Calculated properties

monoclinic K$_{2}$UTiS$_{6}$ [Cm, No. 8] by r2SCAN meta-GGA => calculated direct band gap with SOC 0.33 eV
monoclinic Bi$_{2}$MgHfO$_{6}$ [P2$_{1}$/c, No. 14] by r2SCAN meta-GGA => calculated direct band gap with SOC 2.88 eV
C18H22Cl4N6O4Pt [P-1] by r²SCAN+rVV10 => calculated direct band gap with SOC 2.18 eV
cubic Bi$_{3}$ReO$_{8}$ [I2$_{1}$3, No. 199] by r2SCAN meta-GGA => calculated direct band gap with SOC 3.09 eV
Na2PbUO6 [R3] by r2SCAN meta-GGA => calculated direct band gap with SOC 1.77 eV
orthorhombic CsAg$_{2}$I$_{2}$Cl [Cmcm, No. 63] by r²SCAN+rVV10 => calculated direct band gap with SOC 2.44 eV
monoclinic ZrSnGe$_{2}$O$_{7}$ [C2, No. 5] by r2SCAN meta-GGA => calculated direct band gap with SOC 3.37 eV
orthorhombic ordered Ba$_{0.75}$Ca$_{0.25}$Te [Cmmm, No. 65] by r²SCAN+rVV10 => calculated direct band gap with SOC 1.58 eV
triclinic Rb$_{4}$Th$_{2}$(P$_{2}$Se$_{6}$)$_{3}$ [P$\bar{1}$, No. 2] by r²SCAN+rVV10 => calculated direct band gap with SOC 1.83 eV
orthorhombic CsSr$_{2}$PaS$_{5}$ [Immm, No. 71] by r²SCAN+rVV10 => calculated direct band gap with SOC 1.58 eV
SnSO4 [Pnma] by r²SCAN+rVV10 => calculated direct band gap with SOC 4.57 eV
monoclinic Cs$_{3}$Y$_{2}$BiTe$_{6}$ [C2/m, No. 12] by r²SCAN+rVV10 => calculated direct band gap with SOC 1.65 eV
orthorhombic potassium plumbate (K$_{2}$PbO$_{3}$) [Pnma, No. 62] by r2SCAN meta-GGA => calculated direct band gap with SOC 1.83 eV
monoclinic BaH$_{2}$Te$_{2}$O$_{8}$ [P2$_{1}$/c, No. 14] by r2SCAN meta-GGA => calculated direct band gap with SOC 3.23 eV
orthorhombic YInTe$_{2}$ [Pmmn, No. 59] by r²SCAN+rVV10 => calculated direct band gap with SOC 0.54 eV
trigonal Bi$_{2}$Se$_{2}$IBr [P3m1, No. 156] by r²SCAN+rVV10 => calculated direct band gap with SOC 0.67 eV
orthorhombic IrAsSe [Pca2$_{1}$, No. 29] by r2SCAN meta-GGA => calculated direct band gap with SOC 1.97 eV
trigonal ordered PbI$_{1.75}$Br$_{0.25}$ [P3m1, No. 156] by r²SCAN+rVV10 => calculated direct band gap with SOC 1.70 eV
hexagonal Ba$_{7}$I$_{2}$Cl$_{12}$ [P$\bar{6}$, No. 174] by r²SCAN+rVV10 => calculated direct band gap with SOC 4.46 eV
orthorhombic PbYCuSe$_{3}$ [Cmcm, No. 63] by r2SCAN meta-GGA => calculated direct band gap with SOC 1.41 eV
Te2BrCl [C2/m] by r²SCAN+rVV10 => calculated direct band gap with SOC 0.97 eV
tetragonal indium antimonate (InSbO$_{4}$) [I4$_{1}$md, No. 109] by r2SCAN meta-GGA => calculated direct band gap with SOC 1.15 eV
tetragonal Tl$_{4}$OF$_{2}$ [I$\bar{4}$2m, No. 121] by r²SCAN+rVV10 => calculated direct band gap with SOC 1.59 eV
orthorhombic BaCaSn$_{2}$O$_{6}$ [Pmn2$_{1}$, No. 31] by r2SCAN meta-GGA => calculated direct band gap with SOC 2.44 eV
rhombohedral Rb$_{2}$ZnSnBr$_{6}$ [R$\bar{3}$, No. 148] by r²SCAN+rVV10 => calculated direct band gap with SOC 2.32 eV
orthorhombic YNbRh$_{2}$Bi$_{2}$ [Pmn2$_{1}$, No. 31] by r2SCAN meta-GGA => calculated direct band gap with SOC 0.90 eV
monoclinic TlAuCl$_{3}$ [C2/m, No. 12] by r²SCAN+rVV10 => calculated direct band gap with SOC 1.03 eV
orthorhombic ZnTaNbO$_{6}$ [P2$_{1}$2$_{1}$2, No. 18] by r2SCAN meta-GGA => calculated direct band gap with SOC 3.90 eV
hexagonal BaAgSb [P$\bar{6}$m2, No. 187] by r²SCAN+rVV10 => calculated direct band gap with SOC 0.45 eV
rhombohedral HgSnCl$_{2}$ [R$\bar{3}$m, No. 166] by r²SCAN+rVV10 => calculated direct band gap with SOC 2.22 eV
monoclinic Ba$_{2}$CaRe$_{2}$N$_{6}$ [C2/m, No. 12] by r2SCAN meta-GGA => calculated direct band gap with SOC 2.12 eV
monoclinic Li$_{4}$AlSbO$_{6}$ [C2, No. 5] by r2SCAN meta-GGA => calculated direct band gap with SOC 5.12 eV